According to DFT (PBEsol), ZrO2 with the monoclinic P21/c structure, Ga acceptors on 6.25% of the cation sublattice, O-site vacancies (1.56%) providing charge compensation (on a (001) polar-phase template at -2% epitaxial strain, in its own energetically favored orientation, one Zr30Ga2O63 quasirandom configuration) (remark: not checked against measurements) has an energy relative to the polar Pca21 film of -36.4 meV per formula unit. According to r2SCAN+rVV10, polar orthorhombic ZrO2 (space group Pca2₁) (epitaxial constraint: polar phase (101), biaxial strain 0%, orientation chosen by lowest energy for this phase) (remark: not checked against measurements) has an energy relative to the polar Pca21 film of 0.0 meV per formula unit. According to DFT-LDA, Ba-substituted Pbca Hf0.5Zr0.5O2 (antipolar orthorhombic), Ba/(all cations) = 6.25%, compensating O vacancy site fraction = 3.12% (on a (001) polar-phase template at -2% epitaxial strain, in its own energetically favored orientation, one Hf15Zr15Ba2O62 quasirandom configuration) (remark: not checked against measurements) has an energy relative to the polar Pca21 film of -52.6 meV per formula unit. According to r2SCAN+rVV10, antipolar orthorhombic (Pbca) Hf0.5Zr0.5O2 with Be on 3.12% of the cation sites and compensating vacancies on 1.56% of the O sites (clamped to the polar phase's (111) plane at +2% biaxial strain, in its own lowest orientation, one quasi-random Zr16Hf15BeO63 cell) (remark: not checked against measurements) has an energy relative to the polar Pca21 film of 11.2 meV per formula unit. According to HSE06 on r2SCAN+rVV10 geometries, non-polar orthorhombic (Pbcn) HfO2 with Ti on 12.5% of the cation sites (clamped to the polar phase's (001) plane at 0% biaxial strain, in its own lowest orientation, one quasi-random Hf28Ti4O64 cell) (remark: not checked against measurements) has an energy relative to the polar Pca21 film of -28.2 meV per formula unit. According to DFT (r2SCAN), tetragonal (P42/nmc) HfO2 with Gd on 6.25% of the cation sites and compensating vacancies on 1.56% of the O sites (clamped to the polar phase's (001) plane at -1% biaxial strain, in its own lowest orientation, one quasi-random Hf30Gd2O63 cell) (remark: the same calculation in r2SCAN+rVV10 missed its lab check; the tetragonal cell is distorted, and is tetragonal only on average) has an energy relative to the polar Pca21 film of 42.8 meV per formula unit. According to DFT-LDA, Zn-substituted Pbca Hf0.5Zr0.5O2 (antipolar orthorhombic), Zn/(all cations) = 3.12%, compensating O vacancy site fraction = 1.56% (on a (001) polar-phase template at -2% epitaxial strain, in its own energetically favored orientation, one Zr16Hf15ZnO63 quasirandom configuration) (remark: not checked against measurements) has an energy relative to the polar Pca21 film of -42.5 meV per formula unit. At the HSE06 on r2SCAN+rVV10 geometries level, polar orthorhombic (Pca21) HfO2 with uncompensated vacancies on 3.12% of the O sites (clamped to the polar phase's (001) plane at +2% biaxial strain, in its own lowest orientation, Hf32O62 cell) (remark: not checked against measurements) shows an energy relative to the polar Pca21 film of -7.5 meV per formula unit. According to r2SCAN+rVV10, ZrO2 (polar orthorhombic Pca2₁) doped with Zn on 3.12% of the cation sublattice and charge-balanced by vacancies on 1.56% of O sites (on a (001) polar-phase template at +2% epitaxial strain, in its own energetically favored orientation, one Zr31ZnO63 quasirandom configuration) (remark: not checked against measurements) has an energy relative to the polar Pca21 film of -13.5 meV per formula unit. At the DFT (PBEsol) level, antipolar o-ZrO2 (Pbca) with 6.25% of cation sites occupied by Al and 6.25% by Ta (on a (001) polar-phase template at -2% epitaxial strain, in its own energetically favored orientation, one Zr28Al2Ta2O64 quasirandom configuration) (remark: not checked against measurements) shows an energy relative to the polar Pca21 film of -9.0 meV per formula unit. At the DFT (PBEsol) level, monoclinic P21/c Hf0.5Zr0.5O2 with uncompensated V_O on 3.12% of the O sites (on a (111) polar-phase template at +2% epitaxial strain, in its own energetically favored orientation, one Hf16Zr16O62 quasirandom configuration) (remark: not checked against measurements) shows an energy relative to the polar Pca21 film of -17.2 meV per formula unit. At the r2SCAN+rVV10 level, La-substituted Pbca ZrO2 (antipolar orthorhombic), La/(all cations) = 12.5%, compensating O vacancy site fraction = 3.12% (on a (001) polar-phase template at +2% epitaxial strain, in its own energetically favored orientation, one Zr28La4O62 quasirandom configuration) (remark: not checked against measurements; the polar phase is strongly distorted) shows an energy relative to the polar Pca21 film of -14.4 meV per formula unit. At the HSE06 on r2SCAN+rVV10 geometries level, tetragonal P42/nmc HfO2 with Sc substituting 12.5% of the cation sites and charge-compensating vacancies on 3.12% of the O sites (on a (111) polar-phase template at +2% epitaxial strain, in its own energetically favored orientation, one Hf28Sc4O62 quasirandom configuration) (remark: the same calculation in r2SCAN+rVV10 missed its lab check; the tetragonal cell is distorted, and is tetragonal only on average) shows an energy relative to the polar Pca21 film of -4.1 meV per formula unit. At the DFT (PBEsol) level, antipolar o-Hf0.5Zr0.5O2 (Pbca) with Sn substituted at 6.25% of the cation sites (on a (001) polar-phase template at +2% epitaxial strain, in its own energetically favored orientation, one Hf15Zr15Sn2O64 quasirandom configuration) (remark: not checked against measurements) shows an energy relative to the polar Pca21 film of -14.3 meV per formula unit. At the r2SCAN+rVV10 level, tetragonal (P42/nmc) ZrO2 with Be on 3.12% of the cation sites and compensating vacancies on 1.56% of the O sites (clamped to the polar phase's (111) plane at -2% biaxial strain, in its own lowest orientation, one quasi-random Zr31BeO63 cell) (remark: this method missed its lab check) shows an energy relative to the polar Pca21 film of -29.5 meV per formula unit. According to HSE06 on r2SCAN+rVV10 geometries, Sc-substituted Pbca HfO2 (antipolar orthorhombic), Sc/(all cations) = 6.25%, compensating O vacancy site fraction = 1.56% (on a (111) polar-phase template at -1% epitaxial strain, in its own energetically favored orientation, one Hf30Sc2O63 quasirandom configuration) (remark: not checked against measurements) has an energy relative to the polar Pca21 film of -15.5 meV per formula unit. According to HSE06 on r2SCAN+rVV10 geometries, monoclinic (P21/c) HfO2 with Ce on 12.5% of the cation sites (clamped to the polar phase's (001) plane at +2% biaxial strain, in its own lowest orientation, one quasi-random Hf28Ce4O64 cell) (remark: not checked against measurements) has an energy relative to the polar Pca21 film of -72.8 meV per formula unit. At the r2SCAN+rVV10 level, polar orthorhombic (Pca21) ZrO2 with Er on 6.25% of the cation sites and compensating vacancies on 1.56% of the O sites (clamped to the polar phase's (001) plane at 0% biaxial strain, in its own lowest orientation, one quasi-random Zr30Er2O63 cell) (remark: not checked against measurements) shows an energy relative to the polar Pca21 film of 0.0 meV per formula unit. At the r2SCAN+rVV10 level, antipolar orthorhombic (Pbca) ZrO2 with Ti on 12.5% of the cation sites (clamped to the polar phase's (111) plane at -2% biaxial strain, in its own lowest orientation, one quasi-random Zr28Ti4O64 cell) (remark: not checked against measurements) shows an energy relative to the polar Pca21 film of -16.7 meV per formula unit. According to r2SCAN+rVV10, polar orthorhombic HfO2 (space group 29) with a cation-site Sn fraction of 6.25% (on a (111) polar-phase template at +2% epitaxial strain, in its own energetically favored orientation, one Hf30Sn2O64 quasirandom configuration) (remark: not checked against measurements) has an energy relative to the polar Pca21 film of 0.0 meV per formula unit. According to DFT (PBEsol), Y,Ta-codoped polar orthorhombic Hf0.5Zr0.5O2 (Pca2₁) with 6.25% Y and 6.25% Ta on the cation sites (on a (001) polar-phase template at -2% epitaxial strain, in its own energetically favored orientation, one Hf14Zr14Y2Ta2O64 quasirandom configuration) (remark: not checked against measurements) has an energy relative to the polar Pca21 film of -22.2 meV per formula unit. According to DFT (PBEsol), tetragonal (P42/nmc) Hf0.5Zr0.5O2 with Al on 12.5% of the cation sites and compensating vacancies on 3.12% of the O sites (clamped to the polar phase's (111) plane at 0% biaxial strain, in its own lowest orientation, one quasi-random Hf14Zr14Al4O62 cell) (remark: the same calculation in r2SCAN+rVV10 missed its lab check; the polar phase is strongly distorted; a more distorted form of the stress-free polar phase is lower; the tetragonal cell is distorted, and is tetragonal only on average) has an energy relative to the polar Pca21 film of -51.6 meV per formula unit. According to DFT (PBEsol), HfO2 with the monoclinic P21/c structure, Sr acceptors on 6.25% of the cation sublattice, O-site vacancies (3.12%) providing charge compensation (on a (111) polar-phase template at +2% epitaxial strain, in its own energetically favored orientation, one Hf30Sr2O62 quasirandom configuration) (remark: not checked against measurements; the polar phase is strongly distorted) has an energy relative to the polar Pca21 film of 13.4 meV per formula unit. According to r2SCAN+rVV10, antipolar o-HfO2 (Pbca) with 6.25% of cation sites occupied by Al and 6.25% by Nb (on a (001) polar-phase template at 0% epitaxial strain, in its own energetically favored orientation, one Hf28Al2Nb2O64 quasirandom configuration) (remark: not checked against measurements) has an energy relative to the polar Pca21 film of 7.8 meV per formula unit.